First-principles data

crystal	space group	system	theory	remark	formation energy [eV]
Fe3Co4Pt	I4/mmm	neutral Co-on-Pt antisite, 32-atom cell, from the pure elements	MACE-MPA-0 (machine-learned potential)	-	0.45
CrGaRh6	P4/mmm	neutral Ga-on-Rh antisite defect (next to 4 Ga and 8 Rh), 32-atom cell, μ_i = μ_i(pure element)	DFT-r2SCAN	-	-0.68
As2Te3	-	neutral As-site vacancy in a sheet, 35-atom host supercell, As-rich regime	DFT (LDA)	doubtful: it includes the strain energy of another functional's geometry	1.94
Bi2IrLiO6	R3	neutral O-site vacancy (next to 1 Ir), 30-atom cell, μ_i = μ_i(pure element)	DFT-HSE06	doubtful: it includes the strain energy of another functional's geometry	2.05
AgHf2NZr	P4/mmm	neutral interstitial B, 30-atom cell, μ_i = μ_i(pure element)	MACE-MPA-0 (machine-learned potential)	-	-0.18
Pd12CuSn3	P4/mmm	neutral Cu-on-Pd antisite (site 2 of 5), 32-atom cell, from the pure elements	PET-OMat-S (machine-learned potential)	-	0.45
IInTe	C2/m	neutral In-site vacancy, 36-atom cell, μ_i = μ_i(pure element)	rVV10	-	2.40
Ca2Co4Ge3P	P4mm	neutral Co-site vacancy (next to 4 Ge), 40-atom cell, μ_i = μ_i(pure element)	GAM	doubtful: it includes the strain energy of another functional's geometry	0.54
Mg2La3Ga9	C2/m	neutral La vacancy (next to 14 Ga and 2 Mg), 28-atom cell, from the pure elements	optPBE-vdW	doubtful: it includes the strain energy of another functional's geometry	2.54
Al3AuCa3Ge2	P31m	neutral Al-on-Ca antisite defect, 27-atom cell, μ_i = μ_i(pure element)	DFT-PBEsol	-	2.00
ordered MgHf0.5Zr0.5Rh2	P4/mmm	neutral Rh-site vacancy, 32-atom cell, μ_i = μ_i(pure element)	DFT-r2SCAN	-	2.66
GeLa8S3Te4	R-3m	neutral La-site vacancy (next to 3 S and 3 Te), 32-atom cell, μ_i = μ_i(pure element)	DFT-PBEsol	-	2.59
Y2TeSe	P4mm	neutral Se vacancy, 32-atom cell, from the pure elements	DFT-PBEsol	-	4.01
CoNi3Si8	Fmmm	neutral Co-on-Si antisite, 24-atom cell, from the pure elements	DFT-r2SCAN	-	0.77
Al2Co3Cu	P4mm	neutral Al-site vacancy (next to 4 Al, 9 Co and 1 Cu), 24-atom cell, μ_i = μ_i(pure element)	DFT-HSE06	doubtful: it includes the strain energy of another functional's geometry	0.84
AuCu3Zn4	P4/mmm	neutral Au-site vacancy, 32-atom cell, μ_i = μ_i(pure element)	DFT-PBEsol	-	1.18
AuIn4IrSr2	Amm2	neutral Au-on-Ir antisite defect, 32-atom cell, μ_i = μ_i(pure element)	vdW-DF-cx	doubtful: it includes the strain energy of another functional's geometry	-0.73
LiAgCl2	I-42d	neutral Li-on-Ag antisite, 32-atom cell, from the pure elements	SevenNet-0 (machine-learned potential)	-	-2.68
Mn3O8Te	P2	neutral O-site vacancy (site 1 of 4), 24-atom cell, μ_i = μ_i(pure element)	r2SCAN+rVV10	doubtful: it includes the strain energy of another functional's geometry	3.02
AlBN2	P-4m2	neutral B self-interstitial, 32-atom cell, μ_i = μ_i(pure element)	DFT (LDA)	doubtful: it includes the strain energy of another functional's geometry	6.39
As4Si3	P-43m	neutral As-site vacancy, 28-atom host supercell, As-rich regime	DFT-r2SCAN	-	2.51
S6TiZr2	-	neutral S-site vacancy (next to 2 Ti and 1 Zr) in a sheet, 27-atom cell, μ_i = μ_i(pure element)	SevenNet-l3i5 (machine-learned potential)	-	1.36
LaO6Sc2Y	Pmn2_1	neutral O-site vacancy (site 4 of 4), 40-atom cell, μ_i = μ_i(pure element)	vdW-DF	doubtful: it includes the strain energy of another functional's geometry	6.95
Ba3Bi4O12	Im-3	neutral Bi-site vacancy, 38-atom cell, μ_i = μ_i(pure element)	rev-vdW-DF2	doubtful: it includes the strain energy of another functional's geometry	6.32
Ru2TaTi	Cmmm	neutral Ta-site vacancy (next to 8 Ru, 4 Ta and 2 Ti), 24-atom cell, μ_i = μ_i(pure element)	r2SCAN+SOC	-	1.21
AcLi2NaP2	P-3m1	neutral Li-on-Na antisite defect, 54-atom cell, μ_i = μ_i(pure element)	r2SCAN+rVV10	-	-0.25
Sr4Au5Ge3	Cm	neutral Au vacancy (site 1 of 5), 36-atom cell, from the pure elements	DFT (LDA)	doubtful: it includes the strain energy of another functional's geometry	1.44
InAl5P3Sb3	P3m1	neutral P vacancy (site 1 of 3), 48-atom cell, from the pure elements	SCAN	doubtful: it includes the strain energy of another functional's geometry	3.35
CaBi2RuO6	R3	neutral Bi vacancy (site 1 of 2), 30-atom cell, from the pure elements	SevenNet-l3i5 (machine-learned potential)	-	1.92
Al7Ga5	C2/m	neutral Al-site vacancy (next to 8 Al and 4 Ga), 36-atom host supercell, Al-rich regime	DFT (LDA)	doubtful: it includes the strain energy of another functional's geometry	0.22
H8CdC4N6S4	P-1	neutral C-site vacancy (2-fold site), 46-atom cell, μ_i = μ_i(pure element)	DFT (LDA)	doubtful: it includes the strain energy of another functional's geometry	1.52
CoF3Fr	P6_3/mmc	neutral Fr-site vacancy, 30-atom cell, μ_i = μ_i(pure element)	r2SCAN+rVV10	doubtful: the cells may be in different spin or electronic states, so their differences needn't come from the stated change	3.13